First-principles data

Compound, Symmetry, Method, ΔEf [eV atom⁻¹]
beta-NaFeO2-type zinc germanium nitride, -, DFT-r2SCAN, -0.32
Ca8Ta16O31, Cm, DFT-r2SCAN, -2.85
Nb4V6Pt5B18, "P-3m1, no. 164", DFT-r2SCAN, -0.65
Li6SbAs, I41/amd, DFT-HSE06, -0.75